| Compound | Functional | Result |
|---|---|---|
| cubic Ir(110)/cubic NdSb(100), fit 2 | r2SCAN+rVV10 | work of separation W_sep 3.00 J/m^2; minimum atom–atom distance between film and substrate 2.62 angstrom; work function of Ir minus that of NdSb 1.09 eV |
| cubic BaF2(110)/trigonal MgCl2(0001), fit 2 | r2SCAN+rVV10 | work of separation W_sep 0.183 J/m^2; minimum atom–atom distance between film and substrate 3.28 angstrom; interfacial dipole 0.0985 eV |